Computed values

RbKCrO4 [P21/m] | r²SCAN | mean electron effective mass: 9.90 m_e
CsLiPbCl4 [P21/m] | r2SCAN+rVV10 | mean electron effective mass: 1.70 m_e
RbLi2PSe4 [I-42m] | r2SCAN+rVV10 | mean electron effective mass: 0.57 m_e
CsRbY2S4 [P-6m2] | r2SCAN+rVV10 | mean electron effective mass: 0.55 m_e
NaLiTlCl3 [P21/m] | r2SCAN+rVV10 | mean electron effective mass: 0.91 m_e
Zn2GaTaN4 [Pmn21] | r²SCAN | mean electron effective mass: 0.61 m_e
Cs2RbCd2Cl7 [I4/mmm] | r2SCAN+rVV10 | mean electron effective mass: 0.48 m_e
Mg30MnFeO32 [P4/mmm] | r2SCAN+U | mean electron effective mass: 13.00 m_e
LaMg3Sb3 [R-3] | r2SCAN+rVV10 | mean electron effective mass: 0.55 m_e
Na2BePH [P21/m] | r²SCAN | mean electron effective mass: 0.49 m_e
Li2FeV(PO4)2 [P21/m] | r2SCAN+U | mean electron effective mass: 17.00 m_e
Rb2Se3O7 [P-1] | r²SCAN | mean electron effective mass: 11.00 m_e
TlVHCl6 [P1] | r2SCAN+U+rVV10 | mean electron effective mass: 10.00 m_e
KTl [Cmce] | r²SCAN | mean electron effective mass: 0.53 m_e
Sr3CaSb2S [Immm] | r2SCAN+rVV10 | mean electron effective mass: 0.33 m_e
Li2CuSiS4 [Pmn21] | r²SCAN | mean electron effective mass: 9.40 m_e
CaBiO(PO4) [P-1] | r²SCAN | mean electron effective mass: 1.70 m_e
CuCdPtO4 [Imma] | r²SCAN | mean electron effective mass: 5.20 m_e
PbTh(AsO4)2 [C2/m] | r²SCAN | mean electron effective mass: 1.00 m_e
Mn4SnO8 [C2/m] | r2SCAN+U | mean electron effective mass: 2.30 m_e
NiWO4 [P21/c] | r2SCAN+U | mean electron effective mass: 0.64 m_e
S [C2221] | r2SCAN+rVV10 | mean electron effective mass: 0.74 m_e
KTlS [P21/m] | r2SCAN+rVV10 | mean electron effective mass: 0.45 m_e
K2RuONI5 [Pnma] | r2SCAN+rVV10 | mean electron effective mass: 0.92 m_e
K2ScCrO4 [P2/m] | r2SCAN+U | mean electron effective mass: 2.20 m_e
Na2BiAtO6 [P21/c] | r²SCAN | mean electron effective mass: 0.46 m_e
BiInMoO6 [P-31c] | r²SCAN | mean electron effective mass: 0.63 m_e
Cs4Fe2O5 [C2/c] | r2SCAN+U | mean electron effective mass: 1.40 m_e
KV2O4(SeO3) [Pnma] | r2SCAN+U | mean electron effective mass: 6.60 m_e
CsTlBr3 [R-3] | r2SCAN+rVV10 | mean electron effective mass: 0.30 m_e
RbK4Pu3O12 [Im-3m] | r²SCAN | mean electron effective mass: 2.00 m_e
Rb2YIO6 [R-3m] | r²SCAN | mean electron effective mass: 1.10 m_e